Calculated properties

According to rev-vdW-DF2, cyclo[C(CH2CH2)CHCHCHCH]_ads → cyclo[C(CHCH2)CHCHCHCH]_ads + H_ads at the molybdenum (110) surface (remark: not checked against measurements) has a ΔE_rxn (species adsorbed separately) of -0.88 eV.
According to rev-vdW-DF2, the reaction Ru(chd)* → Ru(cyclo[CH2CHCHCHCHCH])* + H* on Ru(10-15) (chd: 1,3-cyclohexadiene) (remark: this method puts whole depositions too far uphill) has a ΔE_rxn (species adsorbed separately) of -0.43 eV.
According to r2SCAN+rVV10//rev-vdW-DF2, the reaction AlCpI* → Al(Cp)* + I* on Al-terminated θ-CuAl2(001) (remark: this method puts whole depositions too far uphill) has a ΔE_rxn (species adsorbed separately) of -0.03 eV.
At the rev-vdW-DF2 level, the bond scission of adsorbed AlF3 that gives AlF2* and F* on tungsten (110) (remark: this method puts whole depositions too far uphill) shows a ΔE_rxn (species adsorbed separately) of 0.48 eV.
According to rev-vdW-DF2//r2SCAN+rVV10, the reaction O-H* + AlCl3 → O-AlCl2* + HCl on amorphous SiO2 with 4.1 OH per nm² (1.45 nm² cell) (remark: not checked against measurements; one patch of a glass that a learned potential made; the slab has a lower form) has a ΔE_rxn (separated reactants → adsorbed products) of -0.99 eV, a ΔE_rxn (separated reactants → separated products) of -0.70 eV and an energy required to desorb the gaseous product of 0.29 eV.
According to optB88-vdW//r2SCAN+rVV10, the reaction Mo(NtBu)2(NMe2)2 → Mo(NtBu)2(NMe2)* + NMe2* (Mo(NtBu)2(NMe2)2 = bis(tert-butylimido)bis(dimethylamido)molybdenum) at a full inhibitor layer of trimethoxy(propyl)silane (bound by Si(nPr)(OMe)3 → SiC5H13O2* + CH3O*; 1.7 per nm²) on pristine (100) surface of TiN (A = 1.78 nm² per cell) (remark: not checked against measurements; a product has no bond to the surface, and might desorb) has a ΔE_rxn (separated reactants → adsorbed products) of -0.01 eV.
At the rev-vdW-DF2 level, the reaction AlH2* + CuI* → AlH2I* + Cu* on Cu(111) (remark: this method puts whole depositions too far uphill) shows a ΔE_rxn (species adsorbed separately) of -0.01 eV.
At the r2SCAN+rVV10//rev-vdW-DF2 level, the bond scission of adsorbed SiCl2(CH3)2 that gives SiCl(CH3)2* and Cl* on iridium (111) (remark: not checked against measurements) shows a ΔE_rxn (species adsorbed separately) of -1.44 eV.